Si (Fd-3m), Ge substituting for Si at an extrinsic stacking fault (ESF) on (111), q = 0 by r2SCAN (VASP) → relaxation volume far from the fault 2.1 Å³
monoclinic HfO2 (P21/c), F on O's site next to interstitial H, in its lowest form at each charge by r2SCAN (remark: the pair may not be bound; not checked against measurements) → V_rel (q = +2, E_F = VBM) -0.1 Å³, trace of the relaxation volume tensor for q = +2, E_F at the CBM 1.6 Å³, biaxial strain coefficient of the formation energy ((001) plane, tensile strain positive) in charge state +2, Fermi energy at the valence-band maximum -34 meV/%, strain coefficient of the formation energy for uniaxial stress along [100], tension positive, charge state q = +2, E_F = VBM 53 meV/%